Task: estimate the r2SCAN+rVV10 result for the AsCr3N (100) surface [I4/mcm] (film thickness 7.9 Å) (remark: doubtful: the cells may be in different spin or electronic states, so their differences needn't come from the stated change).
Answer: magnetic moment 0.74 μB per atom